First-principles data

- Al2BiSbO8 in Cmmm: DFT (PBEsol) hole effective mass m_h* harmonically averaged over directions 1.299 m_0, shear modulus (VRH average) 106.9 GPa, VRH Young's modulus 271.9 GPa, ν (Hill average) 0.272, polycrystalline P-wave velocity 7.195 km s⁻¹, transverse wave speed c_T in a polycrystalline solid 4.026 km s⁻¹
- rhombohedral CdSr3C4N8 in R-3m, #166: DFT (PBEsol) (remark: doubtful) hole effective mass m_h* harmonically averaged over directions 1.067 m_0
- tetragonal TlLi2AsSe4 in I-42m, #121: MVS (remark: doubtful) hole effective mass m_h* harmonically averaged over directions 0.698 m_0
- tetragonal AlInBaTe4 in P4/nbm, #125: r2SCAN meta-GGA hole effective mass m_h* harmonically averaged over directions 0.757 m_0
- orthorhombic SnCdO3 in Cmcm, #63: r2SCAN meta-GGA hole effective mass m_h* harmonically averaged over directions 2.792 m_0
- orthorhombic ZrHfGe2O8 in Cmmm, #65: DFT-LDA hole effective mass m_h* harmonically averaged over directions 1.674 m_0
- tetragonal ZnNaRbSe2 in I-4m2, #119: mBEEF hole effective mass m_h* harmonically averaged over directions 1.301 m_0
- cubic GaIrTaLi in F-43m, #216: MVS hole effective mass m_h* harmonically averaged over directions 0.343 m_0
- rhombohedral PbGe4SiN8 in R3m, #160: DFT (PBEsol) (remark: doubtful) hole effective mass m_h* harmonically averaged over directions 0.727 m_0
- CsScCdCl6 in P312: DFT (PBEsol) (remark: doubtful) hole effective mass m_h* harmonically averaged over directions 6.234 m_0
- Ba4FeCoO6 in C2/m: r2SCAN meta-GGA (remark: doubtful) hole effective mass m_h* harmonically averaged over directions 0.691 m_0
- Li4NI in P4/nmm: r²SCAN+D3(BJ) hole effective mass m_h* harmonically averaged over directions 1.011 m_0